Within HSE06, BaCaSi [Pnma, No. 62] is found to have a calculated minimum vertical gap between the valence and conduction bands of 0.64 eV. WOI₂ [Pmmn, No. 59] was studied in r²SCAN+rVV10, where its average volume per atom equals 28.4 Å³/atom. Within r²SCAN+rVV10, Sn₂BiF [P4/nmm, No. 129] is found to have an average volume per atom of 23.8 Å³/atom. Within r²SCAN+rVV10, PtOF₂ [P2₁2₁2, No. 18] is found to have a calculated minimum vertical gap between the valence and conduction bands of 0.93 eV.